Crystal	System	Theory	Remark	Harmonic vibrational wavenumber ν̃ [cm⁻¹]
α-cristobalite SiO2(101) slab bearing 4.9 single silanols (≡Si-OH) per square nanometer of surface	band of the antisymmetric Si-O stretch of O bonded to two Si (one mode per cell) at the reacting site before the step O-SiMe3* + MgCp2 → O-Mg(C5H5)* + Si(C5H5)Me3 (earlier: SiMe3(NMe2) binds at O-H and loses NMe2 as HNMe2), in-plane cell area of 1.6 nm²	PBEsol	such values missed their lab check in r2SCAN+rVV10	1055